Computed values

r2SCAN run on Ba3NdRu2O9 in P6_3/m finished: effective hole mass parallel to the ab plane = 12 mₑ, c-axis hole mass mh,c = 12 mₑ
r2SCAN run on Ca2PtZn6 in P-3m1 finished: CIE L* = 88, a* = 0.00, b* = 4, CIELAB chroma C* = 4
r²SCAN shifted to the HSE06 gap run on Pb2O(SeO4) in C2/m finished: photon energy hν at the 1 per micron onset of direct absorption = 4.09 eV, computed absorption onset energy minus bandgap = 0.43 eV, photon energy hν at the 10 per micron onset of direct absorption = 5.05 eV, absorption coefficient at 589 nm from direct transitions = 0.00 per μm, theoretical maximum power conversion efficiency of a 0.5 μm thick solar cell from direct absorption = 0.0 %
r²SCAN+rVV10 run on CsRb2SrBr5 in Immm finished: energy above hull (E_hull) = 60 meV/atom, cohesion energy = 3.41 eV per atom, density ρ = 3.44 g/cm^3
r²SCAN+rVV10 run on Sr2MgSbAs in Cmc2_1 finished: hole effective mass along the a axis = 0.28 mₑ, c-axis hole mass mh,c = 1.8 mₑ, b-axis hole effective mass = 1.8 mₑ
r2SCAN run on ZrV4Ru5 in P4/mmm finished: ρλ along the worst axis = 33.1 ×10⁻¹⁶ Ω m²
r2SCAN run on Ca2Ni21B6 in Fm-3m finished: Ni 3d orbital occupancy per atom = 8.9, occupied Ni 3d band center relative to the Fermi level = -2.01 eV, B 2p orbital occupancy per atom = 2.9, occupied B 2p band center relative to the Fermi level = -4.68 eV
r2SCAN run on Ba2Zn5Al3 in P-4m2 finished: intraband plasma frequency = 4.33 eV, rms electron group velocity at EF = 5.37 ×10⁵ m/s, electrical resistivity times electron MFP = 15.8 ×10⁻¹⁶ Ω m², lowest Drude plasma frequency = 3.55 eV, ħω_p (max) = 4.67 eV, ρλ along the most favorable axis = 13.2 ×10⁻¹⁶ Ω m²
r2SCAN run on Mg2Rh3In in P4/mmm finished: Rh 4d orbital occupancy per atom = 8.7, occupied Rh 4d band center relative to the Fermi level = -1.86 eV, In 5s orbital occupancy per atom = 1.0, occupied In 5s band center relative to the Fermi level = -6.37 eV, In 5p orbital occupancy per atom = 2.1, occupied In 5p band center relative to the Fermi level = -3.59 eV
r2SCAN run on SrCaInN in Cmcm finished: electronic density of states at the Fermi level N(EF) = 0.28 per eV per atom
r²SCAN shifted to the HSE06 gap run on AgGeTaO5 in C2/c finished: n(0) = 1.98, electronic contribution to the dielectric constant = 3.93, n at 589 nm = 2.03, long-wavelength birefringence = 0.069, 589 nm birefringence = 0.080, constringence = 31
r²SCAN+rVV10 run on Na2Pa2Te5 in Cmce finished: Pa local moment = 0.97 μ_B
r2SCAN run on Ca3Ga2Si4 in C2/m finished: wavelength of the reflectance dip = 560 nm, R_min at the reflectivity dip = 27 %
r2SCAN run on RhPdSb4 in P21/c finished: real part of the dielectric function at 633 nm = 6.2, imaginary part of the dielectric function at 633 nm = 33
r²SCAN+rVV10 run on C5H9GdN2O8 in C222_1 finished: E_f = -1.08 eV per atom
r2SCAN run on MgAg6Al5 in Cmmm finished: ρλ along the worst axis = 12.4 ×10⁻¹⁶ Ω m²
r²SCAN with spin–orbit coupling run on BaCa2Se3 in P-3m1 finished: valence-band spin-orbit splitting ΔSO = 0.40 eV, spin-orbit-induced spin splitting in the valence band = 0.00 meV, spin-splitting coefficient αVB = 0.00 eV Å, energy separation of the spin-split conduction bands = 0.00 meV, coefficient α of the linear-in-k spin splitting in the conduction band = 0.00 eV Å
r2SCAN run on NaBaPO4 in P3m1 finished: E_f = -2.86 eV per atom
HSE06 run on RbKF6 in C2/m finished: computed electronic band gap = 2.77 eV
r2SCAN run on Ru2RhGa3 in P4/mmm finished: small-sphere absorption in water over the 400–700 nm range = 16 μm²/μm³, small-sphere absorption in water over the 700–1350 nm range = 9.7 μm²/μm³
r²SCAN+U run on MgCrSi4O10 in P4/ncc finished: mean Bader charge on magnesium atoms = 1.79 e, mean Bader charge on chromium atoms = 1.48 e, mean Bader charge on silicon atoms = 3.35 e, mean Bader charge on oxygen atoms = -1.67 e
HSE06 run on Mn2Ti2O7 in C2/m finished: computed direct band gap = 2.09 eV
r²SCAN+rVV10 run on ScSbTe in I4/mmm (remark: metallic, and in good metals electrons carry most of the heat) finished: Pugh's ductility index (B/G) = 1.93, speed of longitudinal sound waves = 4.30 km/s, transverse sound velocity = 2.38 km/s, Debye sound velocity vD = 2.65 km/s, θ_Debye = 268 K, lower limit of lattice thermal conductivity = 0.58 W/m·K
r2SCAN run on Fr3Li2F5 in Fmm2 finished: F 2p orbital occupancy per atom = 5.8, VBM-referenced center of mass of the occupied F 2p partial DOS = -0.98 eV